First-principles data

Calculations on Ti2S (Pnnm) (wavelength: 633, thickness: 10) with DFT-PBEsol yield a minimum principal-axis plasma energy ħω_p,min of 1.89 eV, a ratio of the second-largest to the largest principal plasma energy of 0.78, a spectral reflectance at 633 nm of 56 %, a localized surface plasmon resonance quality factor −ε1/ε2 at 633 nm of 0.00, a lightness in CIE L*a*b* colour space of 79 and a CIELAB a* of 0.00. With DFT-r2SCAN, we obtain for the (11-22) face of MnFe4Ga (P3m1) a specific surface energy of 2.07 J/m2. With r2SCAN+rVV10, we obtain for Ba2Ni2Cu (R-3m) a formation enthalpy of 0.00 eV per atom. Calculations on Mg2Al2S5 (P-3m1) with r2SCAN+rVV10 yield a vdW-corrected r2SCAN phonon thermal conductivity κph in the direction of best heat conduction at 300 K of 15.4 W/m-K.